Simulation summary

At the DFT-r2SCAN level, Ga2PtHf (space group Cmcm) shows a n(Ga 4p) per atom summed over filled states of 2.4 and a barycentre of the filled part of the Ga 4p band referenced to the Fermi energy of -4.40 eV.

According to DFT-r2SCAN, U2AsN2 (space group P-3m1) has a color coordinate L* of 72, a color coordinate a* of 1, a CIELAB b* (+ yellow, − blue) of 3 and a C* value in CIELAB color space of 3.

At the DFT-r2SCAN level, Rh3PdSr8O16 (space group I-4) shows a magnetic moment per atom of 0.11 μB per atom.

At the DFT-HSE06 level, ZnTiF6 (space group Fm-3m) shows a computed E_g (direct) of 6.68 eV and a computed E_g (with SOC) of 6.66 eV.

According to r2SCAN+U, Cu2F3 (space group Imm2) has a Cu-site V_zz of -8.64 ×10²¹ V/m², an EFG asymmetry parameter η at the Cu site of 0.28, an absolute value of the nuclear quadrupole coupling constant of copper of 46.0 MHz and a highest NQR transition frequency for Cu of 23.3 MHz.

According to DFT-r2SCAN, RhMnTe (space group F-43m) has a Mn–Rh nearest-neighbor distance of 2.66 Å and a Rh–Te nearest-neighbor distance of 2.66 Å.

According to DFT-r2SCAN, InFe4Hf5 (space group P4/mmm) has a G of 60.1 GPa, an E of 156 GPa, a lateral contraction ratio ν of 0.30, a mass density of 12.2 g cm⁻³, a B of 132 GPa and a universal elastic anisotropy index of 0.31.

At the DFT-r2SCAN level, Ga2Co2Sr (space group Fddd) shows a Sr-site V_zz of -4.65 ×10²¹ V/m², an EFG asymmetry parameter η at the Sr site of 0.85, an absolute value of the nuclear quadrupole coupling constant of strontium of 34.3 MHz, a highest NQR transition frequency for Sr of 5.36 MHz, a Co-site V_zz of -5.19 ×10²¹ V/m² and an EFG asymmetry parameter η at the Co site of 0.42.

At the r2SCAN+U level, NiCuP2O7 (space group P-1) shows a Cu-site V_zz of -17.7 ×10²¹ V/m², an EFG asymmetry parameter η at the Cu site of 0.45, an absolute value of the nuclear quadrupole coupling constant of copper of 94.4 MHz, a highest NQR transition frequency for Cu of 48.8 MHz, a Ni-site V_zz of 2.54 ×10²¹ V/m² and an EFG asymmetry parameter η at the Ni site of 0.97.

According to r2SCAN+rVV10, PdCu2Tl3Br8 (space group P-3m1) has an E_form of -0.59 eV per atom.

According to r2SCAN+rVV10, Sn5BiTe4 (space group I4/mmm) has a volume-normalised absorption cross-section of a small spherical particle in water over 400–700 nm of 8.1 μm²/μm³ and a volume-normalised absorption cross-section of a small spherical particle in water over 700–1350 nm of 1.8 μm²/μm³.

At the DFT-r2SCAN level, Ga2Zn4Zr3 (space group C2/m) shows an ε′(633 nm) of 4.5 and an imaginary part of the dielectric constant at a wavelength of 633 nm of 20.

According to DFT-r2SCAN, Al5Mn2Ti (space group I4/mmm) has an elastic tensor component C11 of 221 GPa, an elastic tensor component C12 of 57.0 GPa, an elastic tensor component C13 of 60.9 GPa, an elastic tensor component C33 of 210 GPa, an elastic tensor component C44 of 107 GPa and an elastic tensor component C66 of 110 GPa.

At the DFT-r2SCAN level, Mn8Zr3Si (space group Cm) shows a largest on-site spin moment (sphere-integrated) of 3.19 Bohr magnetons.

At the DFT-r2SCAN level, SnNi4 (space group Imma) shows a DOS(E_F) (with SOC) of 0.83 per eV per atom.

According to r2SCAN+U, TlMn3C4O12 (space group R32) has a n(Tl 6s) per atom summed over filled states of 1.5, a barycentre of the filled part of the Tl 6s band referenced to the Fermi energy of -3.35 eV, a n(Tl 6p) per atom summed over filled states of 0.6, a barycentre of the filled part of the Tl 6p band referenced to the Fermi energy of -5.31 eV, a n(Mn 3d) per atom summed over filled states of 5.1 and a barycentre of the filled part of the Mn 3d band referenced to the Fermi energy of -2.45 eV.

At the DFT-r2SCAN level, ZnLi2SiSe4 (space group I-4) shows an electron eff. mass (ab plane) of 0.57 m0 and an effective electron mass in the c direction of 1.6 m0.

At the DFT-r2SCAN level, Mg3K2F8 (space group C2/m) shows an n-type DOS effective mass of 0.60 m0, an effective density of states in the conduction band at room temperature of 1.2e+19 cm^-3, a gap to the next-higher conduction band of 3.00 eV, a m_h* of 17 m0, a hole DOS effective mass of 26 m0 and an effective density of states in the valence band at room temperature of 3.3e+21 cm^-3.

According to DFT-r2SCAN, sodium dimolybdate (Na2Mo2O7) (space group P-1) has an effective electron mass at 14° to the [111] direction of 6.0 m0, an effective electron mass at 14° to the [11−1] direction of 6.5 m0 and an effective electron mass at 23° to the [1−11] direction of 12 m0.

According to r2SCAN+rVV10, SnScTe3 (space group P21/m) has an ε′(633 nm) of 10 and an imaginary part of the dielectric constant at a wavelength of 633 nm of 9.1.

At the DFT-r2SCAN level, Ir3Co (space group C2/m) shows a free-carrier plasma frequency of 5.18 eV, a √⟨v_F²⟩ of 4.15 ×10⁵ m/s, a figure of merit ρ_0λ of 8.45 ×10⁻¹⁶ Ω m², a minimum unscreened plasma frequency of 3.60 eV, a largest principal plasma frequency of 6.92 eV and a resistivity scaling figure of merit ρλ for the best axis of 5.09 ×10⁻¹⁶ Ω m².

According to r2SCAN+U, Ba2CaAg2CuF14 (space group C2/c) has a n(Ag 4d) per atom summed over filled states of 8.9, a barycentre of the filled part of the Ag 4d band referenced to the valence band edge E_v of -3.66 eV, a n(Ba 5p) per atom summed over filled states of 6.0, a barycentre of the filled part of the Ba 5p band referenced to the valence band edge E_v of -9.54 eV, a n(Cu 3d) per atom summed over filled states of 9.1 and a barycentre of the filled part of the Cu 3d band referenced to the valence band edge E_v of -2.57 eV.

According to DFT-r2SCAN, In3Nb12Ta (space group Pmmm) has a n(Ta 5d) per atom summed over filled states of 3.8, a barycentre of the filled part of the Ta 5d band referenced to the Fermi energy of -1.80 eV, a n(Nb 4d) per atom summed over filled states of 4.2, a barycentre of the filled part of the Nb 4d band referenced to the Fermi energy of -1.75 eV, a n(In 5s) per atom summed over filled states of 1.0 and a barycentre of the filled part of the In 5s band referenced to the Fermi energy of -6.46 eV.

According to r2SCAN+rVV10, La3AsNS (space group P21/m) has a mean Bader basin volume V_Bader of La of 26.4 Å3, a mean Bader basin volume V_Bader of As of 38.6 Å3, a mean Bader basin volume V_Bader of N of 16.6 Å3 and a mean Bader basin volume V_Bader of S of 29.8 Å3.